Simulation summary

| compound | symmetry | case | functional | remark | result |
|---|---|---|---|---|---|
| GaN (gallium nitride) | - | As_N center, net spin 1 μB at charge +1 and 0 μB at charge 0 | DD-r2SCAN | such barriers missed their lab check, and real ones can be far lower | hole capture barrier from Marcus theory (initial charge state 0) 0.01 eV |
| monoclinic hafnia | #14 | C_O-Hᵢ pair, on the O site with 3 Hf neighbours at a mean 2.08 Å, net spin 0 μB at charge +3 and 1 μB at charge +2, in a metastable form at charge +3 | HSE | it has rearranged away from the named sites; one charge is never the lowest (negative U); the carrier changes its orbital on the way; one vibration describes it poorly; the host also self-traps holes; from an extrapolated curve; such barriers missed their lab check, and real ones can be far lower | hole capture barrier from Marcus theory (initial charge state +2) 0.03 eV |
| InGaZnO4 | P2/m | vacancy of In next to a vacancy of O, with its cations ordered, on the In site with 6 O neighbours at a mean 2.19 Å and the O site with 3 In + 1 Zn neighbours at a mean 2.12 Å, net spin 1 μB at charge +2 and 2 μB at charge +1, in a metastable form at charge +2 | DD-r2SCAN | may be a broken-symmetry spin state; one charge is never the lowest (negative U); other motions may carry the capture; from an extrapolated curve; such barriers missed their lab check, and real ones can be far lower | electron capture barrier from Marcus theory (initial charge state +2) 1.22 eV |
| m-zirconium dioxide | - | Re_Zr center, net spin 3 μB at charge 0 and 2 μB at charge -1 | DD-r2SCAN | such barriers missed their lab check, and real ones can be far lower | electron capture barrier from Marcus theory (initial charge state 0) 0.00 eV |
| 4H-SiC | P63mc | Pd on Si's site, on the hexagonal site of Si, net spin 3 μB at charge -1 and 2 μB at charge -2 | HSE | such barriers missed their lab check, and real ones can be far lower | electron capture barrier from Marcus theory (initial charge state -1) 0.11 eV |
| β-gallium(III) oxide | #12 | As_O center, on the O site with 4 Ga neighbours at a mean 2.01 Å, net spin 0 μB at charge +5 and 1 μB at charge +4 | DD-r2SCAN | it has rearranged away from the named sites; the same atoms are lower as another defect; one charge is never the lowest (negative U); an unsure charge correction; the host also self-traps holes; from an extrapolated curve; such barriers missed their lab check, and real ones can be far lower | hole capture barrier from Marcus theory (initial charge state +4) 0.15 eV |
| diamond cubic Si | Fd-3m | interstitial Ta, net spin 2 μB at charge +1 and 1 μB at charge 0 | HSE | the spin is unsure; such barriers missed their lab check, and real ones can be far lower | electron capture barrier from Marcus theory (initial charge state +1) 0.56 eV; hole capture barrier from Marcus theory (initial charge state 0) 0.92 eV |
| beta-silicon nitride | - | Zn_Si center, net spin 1 μB at charge -1 and 0 μB at charge -2 | DD-r2SCAN | such barriers missed their lab check, and real ones can be far lower | hole capture barrier from Marcus theory (initial charge state -2) 0.38 eV |
| alpha-quartz SiO2 | P3221 | Os on Si's site, net spin 0 μB at charge 0 and 1 μB at charge -1, in a metastable form at charge -1 | DD-r2SCAN | the spin is unsure; a lower electronic state was found; a real capture probably passes through an excited state; such barriers missed their lab check, and real ones can be far lower | electron capture barrier from Marcus theory (initial charge state 0) 0.44 eV; hole capture barrier from Marcus theory (initial charge state -1) 2.49 eV |
| HfZrO4 | Pc | Pt on Hf's site, net spin 1 μB at charge -5 and 0 μB at charge -6 | HSE | it has rearranged away from the named sites; one charge is never the lowest (negative U); an unsure charge correction; the host also self-traps holes; such barriers missed their lab check, and real ones can be far lower | hole capture barrier from Marcus theory (initial charge state -6) 2.41 eV |
| α-aluminum oxide | - | Cᵢ center, net spin 1 μB at charge +1 and 0 μB at charge 0, in a metastable form at charge 0 | HISS | one charge is never the lowest (negative U); one vibration describes it poorly; the carrier changes its orbital on the way; such barriers missed their lab check, and real ones can be far lower | electron capture barrier from Marcus theory (initial charge state +1) 0.25 eV; hole capture barrier from Marcus theory (initial charge state 0) 0.41 eV |